Simulation summary

1. HfZrNi2Al2 [Amm2]: PET-OMat-S (machine-learned potential) (remark: without LO-TO splitting) highest zone-center phonon 355 cm-1
2. cubic SnTe: DFT (PBEsol) (remark: without LO-TO splitting) highest zone-center phonon 35 cm-1 [experiment: zone-centre TO phonon 3.2 meV, or 25.8 cm⁻¹ (rock salt, 4 K)]